Calculations on interstitial O in amorphous Ga-Zn oxide (Ga:Zn = 1:2) (charge -2, as an oxide ion, with O bonded to Ga at 1.87 Å, Zn at 1.90 Å, Ga at 1.94 Å) with DFT-r2SCAN (remark: a learned potential made the glass) yield a highest harmonic wavenumber of the defect with the host atoms frozen of 633 cm-1 and a net atomic charge of that O from Bader analysis of -1.32 e. Calculations on O2* on γ-TiAl(110) with Al termination with optB88-vdW//rev-vdW-DF2 (remark: the same calculation in rev-vdW-DF2 missed its lab check; a stray imaginary mode, so a lower structure may lie near; some starts fell apart, so it may be short-lived) yield an adsorbate binding energy (negative = attractive) of -2.17 eV and a formation energy referenced to gas-phase H2O and H2 of 2.60 eV. Calculations on V_O in a-In-Ga-Zn-O (In:Ga:Zn = 1:2:1) with HSE06 + transition-state theory with r2SCAN prefactors (remark: a learned potential made the glass; not checked against measurements) yield a standard deviation among samples of the activation energy of the defect diffusivity D, charge +2, 100 to 400 °C of 0.25 eV. With DD-PBE0, we obtain for fluorine incorporated in place of oxygen in an amorphous In-Zn-O network (In-to-Zn ratio of 1 to 1) (at an O site originally bonded to Zn at 1.96 Å, In at 2.09 Å, In at 2.14 Å, Zn at 2.22 Å, Fermi level at the conduction band minimum, against ½F2 and ½O2) (remark: a learned potential made the glass; not checked against measurements; one site in one model) a ΔEf (charge +1) of -1.30 eV. With LAK ΔSCF on r2SCAN geometries, we obtain for amorphous InGaZnO_x (In/Ga/Zn molar ratio 3/1/2) (defect-free, melt-quenched sample 7) (remark: such values missed their lab check; a learned potential made the glass) a shift in mean XPS binding energy difference (O 1s − In 3d), referenced to crystalline In2O3 of -0.01 eV, a shift in mean XPS binding energy difference (O 1s − Ga 2p), referenced to crystalline β-phase Ga2O3 of -0.43 eV and a shift in mean XPS binding energy difference (O 1s − Zn 2p), referenced to crystalline ZnO of -0.45 eV. With scalar-relativistic r2SCAN, we obtain for an isolated Y⁰–Hg⁰ atom pair (lowest of the calculated electronic states) a highest occupied molecular orbital (HOMO) energy at r = 1.4 Å of -3.90 eV, a highest occupied molecular orbital (HOMO) energy at r = 1.5 Å of -3.96 eV, a highest occupied molecular orbital (HOMO) energy at r = 1.6 Å of -3.96 eV, a highest occupied molecular orbital (HOMO) energy at r = 1.8 Å of -3.82 eV, a highest occupied molecular orbital (HOMO) energy at r = 2 Å of -3.62 eV and a highest occupied molecular orbital (HOMO) energy at r = 2.2 Å of -3.48 eV. With RPBE ΔSCF on r2SCAN+rVV10 geometries, we obtain for a C atom (bonded to 2 H, O and C; one of 4 alike) of intact adsorbed Si(OEt)4 on pristine Rh(111) (adsorbate coverage of 1.01 per nm²) (remark: not checked against measurements; the hole is probably overscreened in this small cell) a core-level C 1s binding-energy shift (relative to C bonded to 2 H, O and C in gaseous Si(OEt)4, after adding the adsorbate-free surface's work function) of -0.30 eV. With transition-state theory on ωB97M-V//r2SCAN+rVV10 with a CCSD(T) cluster correction, we obtain for the reaction AlCH3(g) + H* → AlH(CH3)* (insertion in a surface bond) at a surface Si atom at a step's edge on H-covered 4H-SiC(000-1) with bilayer steps (2.62 nm² cell) (remark: not checked against measurements) a base-10 logarithm of the per-site rate (s⁻¹, per free site) of barrier crossing from the gas at 1 Torr and 1100 °C of -1.4, a base-10 logarithm of the per-site rate (s⁻¹, per free site) of barrier crossing from the gas at 1 Torr and 1350 °C of -0.7, a base-10 logarithm of the per-site rate (s⁻¹, per free site) of barrier crossing from the gas at 1 Torr and 1600 °C of -0.2 and a log10 of the rate constant in s⁻¹ from the adsorbed state at 1100 °C of 6.8. With r2SCAN + harmonic transition-state theory, we obtain for an extra C atom in amorphous Ta4N5 (mean over cells, no tunneling) (remark: not checked against measurements; the glass itself settled at a site, which makes this unsure; for H in metallic glasses such barriers are mostly above the measured ones; a learned potential made the glass; may be off by several orders of magnitude) a decadic logarithm of the 25 °C diffusion constant in m²/s of -64.1, a decadic logarithm of the 100 °C diffusion constant in m²/s of -52.6 and a decadic logarithm of the 400 °C diffusion constant in m²/s of -32.1. With CCSD(T)//ωB97X-D3(BJ), we obtain for the gas-phase dissociative ionization e⁻ + YCl2(OMe) → YCl(OMe)⁺ + Cl + 2 e⁻ (remark: not checked against measurements) a thermochemical reaction threshold ΔE(0 K) of 11.32 eV. Calculations on the V vacancy on Si/V-terminated C40 VSi2(11-20) (ideal cut, lowest-energy termination) with RPBE (remark: the same calculation in r2SCAN missed its lab check on pure metals' adatoms; a lower path may exist; a lower form of the defect may exist; uses lower magnetic states in which it wasn't relaxed; this ideal face wouldn't be stable in equilibrium) yield an activation energy for migration along [001] of 3.58 eV and a diffusion activation energy Q = E_f + Em along [001], stoichiometric crystal at 300 °C of 3.83 eV. With DFT-r2SCAN, we obtain for a substitutional As impurity (As_C) in cubic diamond (carbon) (defect charge of +1) an As off-centering distance d_off of 0.00 Å. Calculations on the reaction Si* + F* + H(Me2amd)(g) → Si(Me2amd)* + HF(g) (Me2amd = N,N'-dimethylacetamidinate) at a top Si atom (originally bonded to 3 O and 1 F) on low-cristobalite SiO2(101) with 4.9 F per nm² (periodic surface cell, 1.63 nm² in area) with HSE06-D3(BJ)//r2SCAN+rVV10 (remark: not checked against measurements) yield a ligand uptake energy (negative = exothermic) of 0.61 eV. With r2SCAN+rVV10, we obtain for a free-standing HfO2 slab (parent phase: polar orthorhombic Pca21, orientation: (111), cation layers: 5) (polarization along c, NH3 adsorbed on both sides, 1 per side per 45 Å² surface cell) (remark: not checked against measurements) a percentage change from bulk in the separation of cation layers 1 and 2 (labelled from the positively polarised face) of -0.2 %, a percentage change from bulk in the separation of cation layers 2 and 3 (labelled from the positively polarised face) of 0.7 %, a percentage change from bulk in the separation of cation layers 3 and 4 (labelled from the positively polarised face) of 0.8 % and a percentage change from bulk in the separation of cation layers 4 and 5 (labelled from the positively polarised face) of 0.3 %. Calculations on interstitial Cl in amorphous In-Ga-Zn oxide (In:Ga:Zn = 4:1:1) (at a site where it rests at charge -1 as a chloride ion, with Cl bonded to Ga at 2.57 Å, Zn at 2.72 Å, Zn at 2.82 Å, In at 2.82 Å, Fermi level at the conduction band minimum, against ½Cl2) with HSE06 (relaxed in HSE06) (remark: a learned potential made the glass; not checked against measurements; one site in one model) yield a ΔEf (charge -1) of -0.62 eV. Calculations on a H interstitial paired with a substitutional Au impurity (H_i–Au_Si) in elemental silicon (overall spin moment 1 μB when the defect charge is +1, 2 μB when it is 0) with DFT-HSE06 (remark: the spin is unsure; from an extrapolated curve; such barriers missed their lab check, and real ones can be far lower) yield an Eb,p (classical, CC diagram, q = 0 before capture) of 0.06 eV.